Calculated properties

At the r2SCAN on r2SCAN+rVV10 geometries level, a free-standing (111) film of 5 cation layers cut from polar orthorhombic (Pca21) Hf0.5Zr0.5O2 (polar axis c, Hf and Zr in alternate planes, at -3% biaxial strain, with 1 × (OH⁻ added on the positive face and H⁺ added on the negative face) per 43 Å² cell) (remark: not checked against measurements) shows a surface energy (mean of both faces, relative to the equally strained crystal and free H2O at 0 K) of 0.81 J/m2, an energy relative to the bulk monoclinic (P21/c) phase without strain and free H2O at 0 K of 364.2 meV per cation and an energy of the equally strained crystal that it was cut from relative to the bulk monoclinic (P21/c) phase without strain of 148.9 meV per cation.
According to PBEsol on r2SCAN+rVV10 geometries, a free-standing (010) film of 4 cation layers cut from non-polar orthorhombic (Pbcn) ZrO2 (indexed on a 5.0 × 5.6 × 5.2 Å cell, bare) (remark: not checked against measurements; the Pbcn crystal isn't quite a minimum; it may have no barrier to the lower form; only metastable) has a surface energy (mean of both faces) of 2.39 J/m2, an energy relative to the bulk monoclinic (P21/c) phase of 1132.6 meV per cation and a magnitude of the difference between its faces' vacuum levels of 0.01 eV.
At the r2SCAN on r2SCAN+rVV10 geometries level, a substrate-free HfO2 film with a thickness of 7 cation layers, cut parallel to the (010) plane of the polar Pca21 crystal (polar axis c, bare) (remark: not checked against measurements) shows a surface energy (mean of both faces) of 2.13 J/m2, an energy relative to the bulk monoclinic (P21/c) phase of 562.0 meV per cation, an energy of the crystal that it was cut from relative to the bulk monoclinic (P21/c) phase of 61.7 meV per cation and a magnitude of the difference between its faces' vacuum levels of 0.21 eV.